Calculations on the reaction 4 RhAl(s) + [Al(N(CH3)2)3]2(g) → 6 AlN(s) + 4 Rh(s) + 3 C(s) + 9 CH4(g) with RPBE//rev-vdW-DF2 (remark: this method missed its lab check, putting depositions too far uphill) yield a reaction energy without zero-point or thermal corrections of -9.38 eV, a thermodynamic driving force as ΔG of reaction at 200 °C, each gas at 1 bar of -14.78 eV, a thermodynamic driving force as ΔG of reaction at 300 °C, each gas at 1 bar of -15.74 eV and a thermodynamic driving force as ΔG of reaction at 400 °C, each gas at 1 bar of -16.67 eV.

With rev-vdW-DF2, we obtain for the reaction Ir(CH2CHCHCH2)Cp(g) + 7/2 H2(g) → Ir(s) + 9/2 C2H4(g) (remark: this method missed its lab check, putting depositions too far uphill) a reaction energy without zero-point or thermal corrections of -0.81 eV, a thermodynamic driving force as ΔG of reaction at 200 °C, each gas at 1 bar of -1.05 eV, a thermodynamic driving force as ΔG of reaction at 300 °C, each gas at 1 bar of -1.19 eV and a thermodynamic driving force as ΔG of reaction at 400 °C, each gas at 1 bar of -1.32 eV.

With optB88-vdW//rev-vdW-DF2, we obtain for the reaction Ru(dmpd)2(g) + 28 O3(g) → Ru(s) + 14 CO2(g) + 11 H2(g) + 28 O2(g) (dmpd: 2,4-dimethylpentadienyl) (remark: this method missed its lab check, putting depositions too far uphill) a reaction energy without zero-point or thermal corrections of -92.71 eV, a thermodynamic driving force as ΔG of reaction at 200 °C, each gas at 1 bar of -109.73 eV, a thermodynamic driving force as ΔG of reaction at 300 °C, each gas at 1 bar of -112.96 eV and a thermodynamic driving force as ΔG of reaction at 400 °C, each gas at 1 bar of -116.17 eV.

With RPBE//rev-vdW-DF2, we obtain for the reaction MoHCp(CO)3(g) + 10 N2O(g) → Mo(s) + 5 CO2(g) + 3 CO(g) + 3 H2(g) + 10 N2(g) (remark: this method missed its lab check, putting depositions too far uphill) a reaction energy without zero-point or thermal corrections of -21.49 eV, a thermodynamic driving force as ΔG of reaction at 200 °C, each gas at 1 bar of -29.23 eV, a thermodynamic driving force as ΔG of reaction at 300 °C, each gas at 1 bar of -30.63 eV and a thermodynamic driving force as ΔG of reaction at 400 °C, each gas at 1 bar of -32.05 eV.

With RPBE//rev-vdW-DF2, we obtain for the reaction 3 Rh(acac)(CO)2(g) + 4 SiH3N(CH3)2(g) → Rh3Si4(s) + 4 CH3NCH2(g) + 3 CH3CCH(g) + 3 CH2CO(g) + 6 CO(g) + 13/2 H2(g) + 3 H2O(g) (acac: acetylacetonate) (remark: this method missed its lab check, putting depositions too far uphill) a reaction energy without zero-point or thermal corrections of 11.79 eV, a thermodynamic driving force as ΔG of reaction at 200 °C, each gas at 1 bar of -2.46 eV, a thermodynamic driving force as ΔG of reaction at 300 °C, each gas at 1 bar of -5.07 eV and a thermodynamic driving force as ΔG of reaction at 400 °C, each gas at 1 bar of -7.68 eV.

Calculations on the reaction Rh(C2H4)2Cp(g) + 9 NH3(g) → Rh(s) + 9 HCN(g) + 31/2 H2(g) with rev-vdW-DF2 (remark: this method missed its lab check, putting depositions too far uphill) yield a reaction energy without zero-point or thermal corrections of 18.50 eV, a thermodynamic driving force as ΔG of reaction at 200 °C, each gas at 1 bar of 5.86 eV, a thermodynamic driving force as ΔG of reaction at 300 °C, each gas at 1 bar of 3.95 eV and a thermodynamic driving force as ΔG of reaction at 400 °C, each gas at 1 bar of 2.00 eV.

Calculations on the reaction Ni(dmap)2(g) + 2 SiH4(g) → NiSi2(s) + CH3N(CH3)CH2C(CH3)O(g) + CH3NCH2(g) + 3/2 C2H2(g) + 11/2 H2(g) + H2O(g) (dmap: 1-dimethylamino-2-propoxide) with rev-vdW-DF2 (remark: this method missed its lab check, putting depositions too far uphill) yield a reaction energy without zero-point or thermal corrections of 4.03 eV, a thermodynamic driving force as ΔG of reaction at 200 °C, each gas at 1 bar of -1.80 eV, a thermodynamic driving force as ΔG of reaction at 300 °C, each gas at 1 bar of -2.84 eV and a thermodynamic driving force as ΔG of reaction at 400 °C, each gas at 1 bar of -3.90 eV.

Calculations on the reaction 1/2 [CoCl2]2(g) + 3 SiH3CH3(g) → CoSi2(s) + SiCl2(g) + 3 H2(g) + 3 CH4(g) with RPBE//rev-vdW-DF2 (remark: this method missed its lab check, putting depositions too far uphill) yield a reaction energy without zero-point or thermal corrections of -2.71 eV, a thermodynamic driving force as ΔG of reaction at 200 °C, each gas at 1 bar of -4.30 eV, a thermodynamic driving force as ΔG of reaction at 300 °C, each gas at 1 bar of -4.62 eV and a thermodynamic driving force as ΔG of reaction at 400 °C, each gas at 1 bar of -4.95 eV.

With rev-vdW-DF2, we obtain for the reaction 1/2 [Al(N(CH3)2)3]2(g) + RuO4(g) + 11/2 H2(g) → RuAl(s) + 3 HN(CH3)2(g) + 4 H2O(g) (remark: this method missed its lab check, putting depositions too far uphill) a reaction energy without zero-point or thermal corrections of -6.01 eV, a thermodynamic driving force as ΔG of reaction at 200 °C, each gas at 1 bar of -5.92 eV, a thermodynamic driving force as ΔG of reaction at 300 °C, each gas at 1 bar of -6.10 eV and a thermodynamic driving force as ΔG of reaction at 400 °C, each gas at 1 bar of -6.25 eV.

With rev-vdW-DF2, we obtain for the reaction 3 CoSi2(s) + [CoCl2]2(g) → 5 CoSi(s) + SiCl4(g) (remark: this method missed its lab check, putting depositions too far uphill) a reaction energy without zero-point or thermal corrections of -6.18 eV, a thermodynamic driving force as ΔG of reaction at 200 °C, each gas at 1 bar of -5.70 eV, a thermodynamic driving force as ΔG of reaction at 300 °C, each gas at 1 bar of -5.60 eV and a thermodynamic driving force as ΔG of reaction at 400 °C, each gas at 1 bar of -5.50 eV.

With r2SCAN+rVV10//rev-vdW-DF2, we obtain for the reaction Ni(CH2CHCH2)Cp(g) + SiH4(g) → NiSi(s) + CpH(g) + CH3CHCH2(g) + H2(g) (remark: this method missed its lab check, putting depositions too far uphill) a reaction energy without zero-point or thermal corrections of -2.13 eV, a thermodynamic driving force as ΔG of reaction at 200 °C, each gas at 1 bar of -2.68 eV, a thermodynamic driving force as ΔG of reaction at 300 °C, each gas at 1 bar of -2.81 eV and a thermodynamic driving force as ΔG of reaction at 400 °C, each gas at 1 bar of -2.95 eV.

With optB88-vdW//rev-vdW-DF2, we obtain for the reaction Ti(N(CH3)2)2Cl2(g) + Si2Cl6(g) + 3 H2(g) → TiSi2(s) + 2 CH3NCH2(g) + 8 HCl(g) (remark: this method missed its lab check, putting depositions too far uphill) a reaction energy without zero-point or thermal corrections of 9.58 eV, a thermodynamic driving force as ΔG of reaction at 200 °C, each gas at 1 bar of 5.80 eV, a thermodynamic driving force as ΔG of reaction at 300 °C, each gas at 1 bar of 5.09 eV and a thermodynamic driving force as ΔG of reaction at 400 °C, each gas at 1 bar of 4.39 eV.